[DFT-LDA] orthorhombic Zn2OCl2 (space group #70), +0.5% [001] uniaxial strain: electron effective mass m* = 0.30 mₑ